DFT results

Compound, Case, Functional, Remark, Post-adsorption work function φ [eV]
bare Ir(111), "adsorbed product of the step Ta(NMe2)5 → Ta(NMe2)4* + NMe2*, coverage 0.98 per nm²", r2SCAN on r2SCAN+rVV10 geometries, the product may have lower forms, 3.37
Al(111) (clean surface), "intact adsorbed ZrCp(NMe2)3, coverage 0.91 per nm²", r2SCAN on r2SCAN+rVV10 geometries, "partly dissociated, with a bond stretched by over 18%", 2.87
Ta(110) (clean surface), "adsorbed product of the step Si2H6 → SiH3* + SiH3*, coverage 0.81 per nm²", r2SCAN on r2SCAN+rVV10 geometries, the product may have lower forms, 4.71
bare W(110), "adsorbed product of the step Ta(NMe2)5 → Ta(NMe2)4* + NMe2*, coverage 0.88 per nm²", r2SCAN on r2SCAN+rVV10 geometries, the product may have lower forms, 2.74